Calculated properties

1. Cd5SeTe4 [R3m]: r2SCAN+D3(BJ)-ATM volume 33.4 Å³ per atom